{"formula": "ZrTa3AlSn", "sg": "Amm2", "case": "2 + 2 superlattice", "xc": "r2SCAN meta-GGA", "formation energy from the elements [eV per atom]": -0.05}
{"formula": "tetragonal MgCdTeSe", "sg": "#123", "case": "3/3 superlattice", "xc": "GGA-PBEsol", "formation energy from the elements [eV per atom]": -0.67}